GAM gives CuNi2Au3Ag3In6 (R3) (remark: doubtful: it includes the strain energy of another functional's geometry) an E_mix (ref. NiAuAgIn2 and CuAuAgIn2, both P3m1) of -2.245 meV/atom.